{"formula": "Ba3Lu4O9", "sg": "R3", "case": "(11-26) surface", "xc": "r²SCAN", "E_surf [J/m2]": 1.17}